{"compound": "RuAs", "space_group": "P63/mmc", "method": "r²SCAN", "formation energy [eV per atom]": -0.2}